First-principles data

We ran DFT-r2SCAN on neutral Sb on the Sc site (12-fold site) in trigonal Sb2Sc6W [P31m] (vs. pure elements, 27 atoms/cell) and found that its formation energy is 0.73 eV.
We ran rev-vdW-DF2 on a neutral vacancy on the N sublattice (next to 2 Al, 2 In and 2 Sc) in orthorhombic AlInN4Sc2 [Cmmm] (vs. pure elements, 48 atoms/cell) (remark: doubtful: it includes the strain energy of another functional's geometry) and found that its formation energy is 2.41 eV.